Simulation summary

| formula | space group | method | heat of formation [eV/atom] |
|---|---|---|---|
| hexagonal VNbLi2Se4 | P-6m2 | DFT (PBEsol) | -1.1 |
| Al5Ga3N4As4 | Cm | DFT (PBEsol) | -0.2 |